Calculated properties

gas-phase formation of InH(CH3)2 and CH3SiH2SiH3 from In(CH3)3 and Si2H6 via ligand exchange; transition-state theory with Eckart tunneling on PBE0-D3(BJ)//ωB97X-D3(BJ) (remark: not checked against measurements); decadic logarithm of the reaction rate constant in cm³ per molecule per second at 100 °C in the high-pressure limit -30.5; decadic logarithm of the reaction rate constant in cm³ per molecule per second at 200 °C in the high-pressure limit -27.3; decadic logarithm of the reaction rate constant in cm³ per molecule per second at 300 °C in the high-pressure limit -25.1; decadic logarithm of the reaction rate constant in cm³ per molecule per second at 400 °C in the high-pressure limit -23.6
tetragonal (P42/nmc) Hf0.5Zr0.5O2 with Gd on 6.25% of the cation sites and compensating vacancies on 1.56% of the O sites, clamped to the polar phase's (111) plane at -2% biaxial strain, in its own lowest orientation, one quasi-random Hf15Zr15Gd2O63 cell; HSE06 on r²SCAN+rVV10 geometries (remark: not checked against measurements; the tetragonal cell is distorted, and is tetragonal only on average; 4f levels left out); highest occupied electronic level measured from that of the polar Pca2_1 film, with energies lined up at the anions -0.02 eV; CBM relative to the polar Pca21 film's CBM, anion-aligned 0.86 eV
ScAl7N8 in Cm, no. 8, Ta incorporated on the Al sublattice (TaAl), ordered-alloy cell, site 2a, N coordination number 4, mean interatomic distance to these N atoms 1.91 Å; r²SCAN with HSE06 band edges (remark: such peaks were too low in GaN); peak photon energy emitted if hole capture by the +1 charge state is radiative 2.57 eV
C dangling bond (backed by three Si, a C adatom over a second-layer C) near the interface of nitrided SiO2 on the polar faces of 4H-SiC, 0.5 Å into the amorphous SiO2 from interface 1, the Si face, (0001), of 4H-SiC against nitrided SiO2, total charge 0, reaction: C• + H2 → C-H + H; r2SCAN (remark: one path at one site in one model; the same calculation in HSE06 missed its lab check); ΔE‡ (forward) 0.33 eV; reverse activation energy 0.29 eV; ΔE_rxn 0.04 eV
Ru (ruthenium metal) in P63/mmc, no. 194, Al solute atom at an Ru lattice site near the I2 SF on (0001); r2SCAN; shortest interatomic distance from Al at the site adjacent to the fault plane (closest site) 2.706 Å; Bader charge of Al far from the fault 2.05 e; Al nearest-neighbour distance far from the fault plane 2.663 Å; V_rel (far from the fault) 0.7 Å³
transfer of the cyclic CCHCHCHCH ligand from adsorbed Mo(cyclo[CCHCHCHCH])(CH2CHCH2)(CO)2 to the Mo(110) surface, giving Mo(CH2CHCH2)(CO)2* and cyclo[CCHCHCHCH]*; optB88-vdW//rev-vdW-DF2 (remark: the same calculation in rev-vdW-DF2 missed its lab check); forward barrier Ea,fwd, referenced to the adsorbed reactant 0.35 eV
gas-phase reaction Hf(NHtBu)(OMe)3 → Hf(OMe)3 + NHtBu; PBE0-D3(BJ); Hf-N bond distance to the departing ligand in the reactant complex 2.037 Å; total WMBO to the leaving ligand 0.97; k_rel (relaxed force constant) of the bond undergoing dissociation 303 N/m; q_Bader(leaving ligand) in the reactant -0.61 e; ΔE_elec for dissociation into unrelaxed fragments 426 kJ/mol
m-hafnium dioxide, F–H defect pair (F(O)–H(i)), O site with Hf coordination number 3 and average bond distance 2.08 Å, supercell moment 0 μB for charge 0, 1 μB for charge -1; HISS (remark: one charge is never the lowest (negative U)); mass-weighted atomic displacement between the relaxed 0 and -1 charge states 2.49 amu^½ Å; maximum displacement of any atom between the q = 0 and q = -1 geometries 0.20 Å